Simulation summary

Cleavage fracture on a (111) plane decorated with Bi_Cu substitutional defects in Cu (#225) (Γ_Bi = 2.01 nm⁻² (1 per 9 primitive 2D cells), cell charge q = 0, cleaved between atomic planes spaced by 2.06 Å) was studied in PBEsol on rescaled r2SCAN geometries (remark: the same calculation in r2SCAN missed its lab check), where its change in relaxed work of separation per Bi atom (bulk-to-surface segregation energy, negative if embrittling) equals -2.70 eV and its relative change in relaxed W_sep vs. the pure crystal equals -26.6 %.